DFT results

* Na3PS2Se2 (space group P21): MACE-MPA-0 (machine-learned potential) arithmetic mean of the Voigt and Reuss shear moduli 6.56 GPa, E_Hill 17.77 GPa, highest Gamma-point phonon wavenumber of the calculated cell 486.0 cm-1, configurational energy (Fmm2 ordering taken as zero) -5.609 meV atom⁻¹
* TiVO4 (space group I-4m2), +3.6% biaxial strain in the (001) plane, other dimensions held: DFT (r2SCAN) total magnetic moment per atom 0.17 Bohr magnetons per atom
* ZrTe2 (space group P-3m1): PBE+D3(BJ) (ρλ)_ab 21.90 10⁻¹⁶ Ω m², c-axis resistivity scaling figure of merit (ρ_0λ) 61.41 10⁻¹⁶ Ω m²
* Ga4N2PAs (space group Imm2): PBE+D3(BJ) average volume per atom 20.0 Å^3/atom